DFT results

Compound & Space group & System & Method & Remark & Result \\
\hline
Pd3Te4 & R-3m & species: Te & r²SCAN+rVV10 & - & energy change ΔE on giving off solid Te 0.30 eV atom⁻¹; relative mass loss Δm/m$_{0}$ for the first Te removal step 30.8 % \\
LaIrTe & #216 & - & r2SCAN & the crystal is unstable & energy change ΔE on giving off solid Te -2.55 eV atom⁻¹ \\